{"formula": "gas-phase insertion pathway from WCl5 + SiCl2 to W(SiCl3)Cl4", "xc": "ωB97M-V//ωB97X-D3(BJ)", "remark": "this method missed its lab check on transition metals' reaction enthalpies; strong spin-orbit coupling is left out", "ΔHr(T = 298 K) [kJ/mol]": -152.2, "ΔGr at 1 bar and 100 °C [kJ/mol]": -86.7, "ΔGr at 1 bar and 200 °C [kJ/mol]": -68.7, "ΔGr at 1 bar and 300 °C [kJ/mol]": -51.0, "ΔGr at 1 bar and 400 °C [kJ/mol]": -33.3}
{"formula": "gas-phase reaction PH3 → PH + H2", "xc": "CCSD(T)//PBE0-D3(BJ)", "remark": "not checked against measurements", "298 K reaction enthalpy [kJ/mol]": 225.1}
{"formula": "gas-phase formation of In(SiH3)F2 and SiH3F from InF3 and Si2H6 by silylation", "xc": "r2SCAN-D4//ωB97X-D3(BJ)", "remark": "not checked against measurements", "ΔHr(T = 298 K) [kJ/mol]": -143.8}
{"formula": "gas-phase reaction SeH(NCO) → Se + HNCO", "xc": "r2SCAN-D4//PBE0-D3(BJ)", "remark": "not checked against measurements", "298 K reaction enthalpy [kJ/mol]": 101.1}
{"formula": "the gas-phase silylation MoOCl4 + SiHCl3 → MoO(SiCl3)Cl3 + HCl", "xc": "ωB97M-V//ωB97X-D3(BJ)", "remark": "not checked against measurements", "ΔHr(T = 298 K) [kJ/mol]": 26.3, "ΔGr at 1 bar and 100 °C [kJ/mol]": 32.8, "ΔGr at 1 bar and 200 °C [kJ/mol]": 35.2, "ΔGr at 1 bar and 300 °C [kJ/mol]": 37.5, "ΔGr at 1 bar and 400 °C [kJ/mol]": 40.0}
{"formula": "gas-phase formation of Si(CH3)3(OCH3) and H2 from SiH(CH3)3 and CH3OH by protonolysis", "xc": "PW6B95-D3(BJ)//ωB97X-D3(BJ)", "ΔHr(T = 298 K) [kJ/mol]": -95.7}
{"formula": "gas-phase reaction W(NtBu)2(OiPr)2 → W(NtBu)2H(OiPr) + Me2CO", "xc": "ωB97M(2)//PBE0-D3(BJ)", "remark": "not checked against measurements", "298 K reaction enthalpy [kJ/mol]": 144.9}
{"formula": "gas-phase ligand exchange TiCpCl3 + AlH3 → TiHCpCl2 + AlH2Cl", "xc": "PBE0-D3(BJ)//ωB97X-D3(BJ)", "remark": "not checked against measurements", "ΔHr(T = 298 K) [kJ/mol]": -9.6}
{"formula": "gas-phase reaction Al(N(CH3)2)2(iPr-amd) → Al(CH3CH(CH3)NC(CH2)NCH(CH3)CH3)(N(CH3)2) + HN(CH3)2", "case": "iPr-amd: N,N'-diisopropylacetamidinate", "xc": "CCSD(T)//PBE0-D3(BJ)", "remark": "not checked against measurements", "ΔHr(T = 298 K) [kJ/mol]": 227.8}
{"formula": "gas-phase reaction HCHO → CO + H2", "xc": "CCSD(T)//PBE0-D3(BJ)", "remark": "not checked against measurements", "ΔHr(T = 298 K) [kJ/mol]": -3.5}
{"formula": "gas-phase protolysis ScCp3 + HCOOH → Sc(HCOO)Cp2 + CpH", "xc": "ωB97M-V//ωB97X-D3(BJ)", "remark": "this method missed its lab check on transition metals' reaction enthalpies", "ΔHr(T = 298 K) [kJ/mol]": -127.7, "ΔGr at 1 bar and 100 °C [kJ/mol]": -136.9, "ΔGr at 1 bar and 200 °C [kJ/mol]": -139.2, "ΔGr at 1 bar and 300 °C [kJ/mol]": -141.5, "ΔGr at 1 bar and 400 °C [kJ/mol]": -143.7}
{"formula": "the gas-phase reaction GeCl3(O2CH) → GeHCl3 + CO2", "xc": "ωB97M-V//PBE0-D3(BJ)", "remark": "not checked against measurements", "298 K reaction enthalpy [kJ/mol]": -0.3, "Gibbs energy change on reaction at 298 K and 1 bar [kJ/mol]": -42, "Gibbs energy change on reaction at 500 K and 1 bar [kJ/mol]": -71, "Gibbs energy change on reaction at 700 K and 1 bar [kJ/mol]": -101}
{"formula": "gas-phase reaction Al(OiPr)3 → AlH(OiPr)2 + Me2CO", "xc": "PBE0-D3(BJ)", "remark": "not checked against measurements", "298 K reaction enthalpy [kJ/mol]": 177.8, "entropy change of the reaction at 298 K and 1 bar [J/(mol K)]": 202}
{"formula": "the gas-phase reaction HfCp2Cl2 + Si(NH2)4 → Hf(NHSi(NH2)3)CpCl2 + CpH", "case": "second reactant: a molecular model of an amino group; surface modeled: silicon nitride", "xc": "ωB97M-V//ωB97X-D3(BJ)", "remark": "not checked against measurements; the new group bends back onto the metal, which a surface may not allow", "ΔHr(T = 298 K) [kJ/mol]": 9.5, "ΔGr at 1 bar and 100 °C [kJ/mol]": 7.6, "ΔGr at 1 bar and 200 °C [kJ/mol]": 7.8, "ΔGr at 1 bar and 300 °C [kJ/mol]": 8.2, "ΔGr at 1 bar and 400 °C [kJ/mol]": 8.8}
{"formula": "gas-phase oxidative addition WCp2 + SiH4 → WH(SiH3)Cp2", "xc": "PW6B95-D3(BJ)//ωB97X-D3(BJ)", "remark": "the same calculation in ωB97M-V missed its lab check on transition metals' reaction enthalpies; strong spin-orbit coupling is left out", "ΔHr(T = 298 K) [kJ/mol]": -196.8}
{"formula": "bimolecular gas-phase abstraction [Ni(dmap)2] + H → [Ni(CH3N(CH2)CH2CH(CH3)O)(dmap)] + H2", "case": "dmap: 1-dimethylamino-2-propoxide", "xc": "PW6B95-D3(BJ)//ωB97X-D3(BJ) (ωB97X-V for some structures)", "remark": "the same calculation in ωB97M-V missed its lab check on transition metals' reaction enthalpies; spin-contaminated", "ΔHr(T = 298 K) [kJ/mol]": -66.8}
{"formula": "gas-phase reaction Sb(NEtMe)3 + H2O → Sb(NEtMe)2(OH) + HNEtMe", "xc": "ωB97M-V//PBE0-D3(BJ)", "remark": "not checked against measurements", "298 K reaction enthalpy [kJ/mol]": -27.6, "Gibbs energy change on reaction at 298 K and 1 bar [kJ/mol]": -40, "Gibbs energy change on reaction at 500 K and 1 bar [kJ/mol]": -49, "Gibbs energy change on reaction at 700 K and 1 bar [kJ/mol]": -59}
{"formula": "gas-phase formation of TaF4I and HF from TaF5 and HI by protonolysis", "xc": "ωB97M-V//ωB97X-D3(BJ)", "remark": "this method missed its lab check on transition metals' reaction enthalpies", "ΔHr(T = 298 K) [kJ/mol]": 53.8, "ΔGr at 1 bar and 100 °C [kJ/mol]": 52.3, "ΔGr at 1 bar and 200 °C [kJ/mol]": 52.1, "ΔGr at 1 bar and 300 °C [kJ/mol]": 51.9, "ΔGr at 1 bar and 400 °C [kJ/mol]": 51.7}
{"formula": "gas-phase reaction SeH(OEt) → SeH(OH) + C2H4", "xc": "PBE0-D3(BJ)", "remark": "not checked against measurements", "298 K reaction enthalpy [kJ/mol]": 79.8, "entropy change of the reaction at 298 K and 1 bar [J/(mol K)]": 153}
{"formula": "vapor-phase HI addition to MoO2F2 producing MoO(OH)F2I", "xc": "PBE0-D3(BJ)//ωB97X-D3(BJ)", "remark": "not checked against measurements", "ΔHr(T = 298 K) [kJ/mol]": -29.1}
{"formula": "the gas-phase reaction MgI2 + NH3 → MgI(NH2) + HI", "xc": "ωB97M-V//PBE0-D3(BJ)", "remark": "not checked against measurements", "298 K reaction enthalpy [kJ/mol]": 133.7, "Gibbs energy change on reaction at 298 K and 1 bar [kJ/mol]": 129, "Gibbs energy change on reaction at 500 K and 1 bar [kJ/mol]": 124, "Gibbs energy change on reaction at 700 K and 1 bar [kJ/mol]": 119}
{"formula": "gas-phase reaction Ga(nPr)Cl2 → GaHCl2 + propene", "xc": "r2SCAN-D4//PBE0-D3(BJ)", "remark": "not checked against measurements", "298 K reaction enthalpy [kJ/mol]": 120.3}
{"formula": "metathesis reaction TaCl5 + BH3 → TaHCl4 + BH2Cl in the gas phase", "xc": "PW6B95-D3(BJ)//ωB97X-D3(BJ)", "remark": "not checked against measurements", "ΔHr(T = 298 K) [kJ/mol]": 21.9}
{"formula": "the gas-phase reaction Mn(MeCp)(CO)3 + NH3 → Mn(NH2)(CO)3 + MeCpH", "xc": "PBE0-D3(BJ)", "remark": "not checked against measurements", "298 K reaction enthalpy [kJ/mol]": 240.2, "entropy change of the reaction at 298 K and 1 bar [J/(mol K)]": 53}
{"formula": "gas-phase reaction V(OiPr)4 → V(OH)(OiPr)3 + propene", "xc": "ωB97M(2)//PBE0-D3(BJ)", "remark": "not checked against measurements", "298 K reaction enthalpy [kJ/mol]": 78.2}
{"formula": "gas-phase reaction Hf(OEt)4 + H2S → Hf(OEt)3(SH) + EtOH", "xc": "ωB97M-V//PBE0-D3(BJ)", "remark": "not checked against measurements", "298 K reaction enthalpy [kJ/mol]": 34.1, "Gibbs energy change on reaction at 298 K and 1 bar [kJ/mol]": 32, "Gibbs energy change on reaction at 500 K and 1 bar [kJ/mol]": 28, "Gibbs energy change on reaction at 700 K and 1 bar [kJ/mol]": 24}
{"formula": "gas-phase reaction MoO2Br2 + SiF(OSiH3)3 → MoO(OSi(OSiH3)3)Br2F", "case": "second reactant: a molecular model of a fluoride; surface modeled: silica", "xc": "PBE0-D3(BJ)//ωB97X-D3(BJ)", "remark": "not checked against measurements; the new group bends back onto the metal, which a surface may not allow", "ΔHr(T = 298 K) [kJ/mol]": -2.6}
{"formula": "gas-phase reaction SiHMe(OEt)2 + NH3 → SiMe(NH2)(OEt)2 + H2", "xc": "r2SCAN-D4//PBE0-D3(BJ)", "298 K reaction enthalpy [kJ/mol]": -65.0}
{"formula": "gas-phase formation of Ta(CH3O)Cl4 and HCl from TaCl5 and CH3OH by protonolysis", "xc": "r2SCAN-D4//ωB97X-D3(BJ)", "remark": "the same calculation in ωB97M-V missed its lab check on transition metals' reaction enthalpies", "ΔHr(T = 298 K) [kJ/mol]": -35.9}
{"formula": "gas-phase ligand exchange Rh(CH2CHCHCH2)Cp + AlCl3 → Rh(CH2CHCHCH2)Cl + AlCpCl2", "xc": "PW6B95-D3(BJ)//ωB97X-D3(BJ)", "remark": "not checked against measurements", "ΔHr(T = 298 K) [kJ/mol]": 136.8}
{"formula": "the gas-phase reaction CH3CH(OH)CH2NCH2 → CH3CHOH + CH2NCH2", "xc": "r2SCAN+rVV10//PBE0-D3(BJ)", "remark": "not checked against measurements", "ΔHr(T = 298 K) [kJ/mol]": 272.7}
{"formula": "vapor-phase conversion of MoCl4 to Mo(CH3N(CH3)NH)Cl3 by protonolysis with (CH3)2NNH2 (byproduct HCl)", "xc": "PW6B95-D3(BJ)//ωB97X-D3(BJ)", "remark": "the same calculation in ωB97M-V missed its lab check on transition metals' reaction enthalpies", "ΔHr(T = 298 K) [kJ/mol]": -21.3}